Computed values

Calculations on AuMn intermetallic in Pm-3m, No. 221 with DFT (r2SCAN) yield a density of states within about 0.4 eV of the Fermi energy of 0.432 states/eV per atom and a highest spin moment of any atom of 4.097 μ_B. As measured, AuMn (body-centred tetragonal, c/a < 1, P4/mmm) has an ordered moment of 4.2 μB (for Mn). With hybrid DFT (HSE06), we obtain for the (11-20) facet of cadmium mercury selenide (CdHgSe<sub>2</sub>) in P3m1, No. 156 (8.8 Å film) a computed electronic band gap of 1.83 eV. Calculations on ZrTiSi2 in P21/m with PET-MAD-S 1.6 (machine-learned potential) yield a polycrystalline shear modulus in the Voigt-Reuss-Hill approximation of 93.66 GPa and a VRH Young's modulus of 227.8 GPa. Calculations on gallium aluminum arsenide (Ga<sub>3</sub>AlAs<sub>4</sub>) in Cm, No. 8 with PBE+D3(BJ) yield a computed electronic band gap of 0.54 eV. When Ga0.75Al0.25As (alloy, F-43m) is measured, the band gap is 1.81 eV (film, 300 K, direct, reflectivity). Calculations on a neutral Th monovacancy in thorium diantimonide in Cmme, No. 67 (under +1.5% of biaxial strain in the (110) plane, 24-atom cell, Sb-rich) with DFT (PBEsol) yield an E<sub>form</sub> of 2.60 eV. Calculations on a neutral O monovacancy in magnesium zinc oxide (MgZnO<sub>2</sub>) in P-4m2, No. 115 (32-atom cell) with HSE06@PBE yield a computed largest eigenvalue gap in the neighborhood of the Fermi level of 3.197 eV and a computed E<sub>LUMO</sub> − E<sub>HOMO</sub> of 3.197 eV. In the lab, Mg0.5Zn0.5O (alloy) shows a band gap of 4.5 eV (film, metastable solid solution). With DFT (LDA), we obtain for a sheet of ScGe2SbSe5 in P3m1 (1 layer) an orientationally averaged effective hole mass (harmonic average) of 0.261 mₑ. Calculations on the (001) facet of manganese gallium germanide (MnGaGe) in P4/nmm, No. 129 (11.7 Å film) with DFT (PBE) (remark: doubtful) yield a spin polarisation near the Fermi level of 4.96 %. Calculations on B2 rhodium aluminide (110) (6.4 Å film) with DFT (PBE) yield an E<sub>surf</sub> of 1.81 J/m². Calculations on rosiaite (lead metaantimonate) with DFT (PBE) yield a lattice parameter a of 5.382 Å and a cell parameter along the c axis of 5.471 Å. In experiments on it, a = 5.298, c = 5.375 Å (hexagonal, X-ray diffraction). With PET-OMAD-S (machine-learned potential), we obtain for the (11-20) facet of Ru<sub>3</sub>Cu intermetallic in P-6m2, No. 187 (4.1 Å film) an E<sub>surf</sub> of 3.05 J/m². Calculations on a neutral I antisite on the Se site in bismuth selenide iodide in Pnma, No. 62 (24-atom cell) with PBE+D3(BJ) yield a mean radial displacement of the defect's first coordination shell (positive outward) of 0.221 Å and a largest host-atom relaxation distance of 0.369 Å. Calculations on S<sub>4</sub>SbTl<sub>3</sub> in I-43m, No. 217 with HSE06@PBE yield a computed electronic band gap of 2.20 eV. With vdW-DF-cx, we obtain for the (001) facet of TiAl<sub>2</sub> intermetallic in I4<sub>1</sub>/amd, No. 141 (18.2 Å film) a work function φ of 4.03 eV. With DFT (r2SCAN), we obtain for a thin film exposing the (110) face of disodium telluride (about 8 Å thick, with Ag for the outermost Na) an IP of 5.48 eV. Calculations on the (110) facet of TaRu<sub>2</sub>Al intermetallic in P4/mmm, No. 123 (6.5 Å film) with DFT (LDA) (remark: doubtful: it includes the strain energy of another functional's geometry) yield an E<sub>surf</sub> of 2.83 J/m².